{"compound": "surface reaction COH_ads → CO_ads + H_ads on single-crystal Ru(10-15)", "method": "rev-vdW-DF2", "r(O···H) of the scissile bond in the transition structure [Å]": 1.26, "magnitude of the imaginary frequency at the transition state in the rigid-slab approximation [1/cm]": 1336, "net QTAIM charge on the adsorbate in the transition state [e]": -0.56, "zero-point energy contribution to the forward activation barrier [eV]": -0.17}